Computed values

Pt$_{3}$S$_{2}$Se$_{3}$Te, nanosheet by LDA (remark: doubtful: it includes the strain energy of another functional's geometry) → mixing enthalpy ΔH$_{mix}$ with respect to Pt$_{3}$S$_{2}$Se$_{4}$ and Pt$_{3}$S$_{2}$Te$_{4}$ in the same 2D structure 5.022 meV/atom
Pt3S2Te3Se, sheet by r²SCAN → mixing enthalpy ΔH$_{mix}$ with respect to Pt$_{3}$S$_{2}$Se$_{4}$ and Pt$_{3}$S$_{2}$Te$_{4}$ in the same 2D structure 8.524 meV/atom